DFT results

At the GGA-PBEsol level, Al3Cu (space group No. 223) shows an electronic density of states near the Fermi level (within about 0.2 eV) of 0.397 states/eV per atom.
According to OFR2, Y5Ge (space group No. 12) (remark: doubtful: the average over energy may be far from the value at the Fermi level itself, and can even change the other way) has an electronic density of states near the Fermi level (within about 0.2 eV) of 1.365 states/eV per atom.
At the LDA level, Ga2HfMg (space group No. 123) shows an electronic density of states near the Fermi level (within about 0.2 eV) of 0.357 states/eV per atom and an average electron speed at the Fermi level of 6.973 10⁵ m/s.
At the PBEsol+SOC level, Rh2Ni (space group No. 139) shows an electronic density of states near the Fermi level (within about 0.2 eV) of 1.740 states/eV per atom.
According to r²SCAN-L, ε-SnCu3 (space group No. 59) (-0.8% biaxial strain in the (001) plane) has an electronic density of states near the Fermi level (within about 0.2 eV) of 0.265 states/eV per atom.
At the HSE level, Zn2LaMg2 (space group No. 139) (-2% biaxial strain in the (110) plane) shows an electronic density of states near the Fermi level (within about 0.2 eV) of 0.651 states/eV per atom, a total energy per atom referenced to zero strain of 6.485 meV per atom and an average in-plane stress (tensile positive) of -2.282 GPa.
According to r²SCAN+rVV10, Ag3Ti2 (space group No. 12) has an electronic density of states near the Fermi level (within about 0.2 eV) of 0.702 states/eV per atom, a spin polarization P close to the Fermi level of 13.06 % and a largest atomic spin magnetic moment of 1.328 μB.
At the HISS level, Rh3Cu (space group No. 139) (on the lattice of IrRh3) shows an electronic density of states near the Fermi level (within about 0.2 eV) of 0.588 states/eV per atom and an average electron speed at the Fermi level of 5.694 10⁵ m/s.
According to GGA-PBEsol, CuAgAuPd (space group No. 99) has an electronic density of states near the Fermi level (within about 0.2 eV) of 0.330 states/eV per atom, an average electron speed at the Fermi level of 8.006 10⁵ m/s, a VRH shear modulus G of 42.87 GPa, an aggregate Young's modulus Y (VRH) of 118.3 GPa, an elastic modulus C11 of 222.3 GPa and an elastic modulus C12 of 115.7 GPa.
At the r²SCAN level, MoGeSi (space group No. 189) shows an electronic density of states near the Fermi level (within about 0.2 eV) of 0.584 states/eV per atom.
At the r²SCAN level, NaCl-type ZnSe shows an electronic density of states near the Fermi level (within about 0.2 eV) of 0.269 states/eV per atom, an average electron speed at the Fermi level of 4.224 10⁵ m/s and an energy relative to zinc blende of 321.9 meV per atom.
At the r²SCAN level, TaB (space group Cmcm) shows an electronic density of states near the Fermi level (within about 0.2 eV) of 0.202 states/eV per atom, an average electron speed at the Fermi level of 6.761 10⁵ m/s, a ħω_p (directional average) of 5.130 eV and a ⟨ρλ⟩ (orientational average) of 14.50 10⁻¹⁶ Ω m².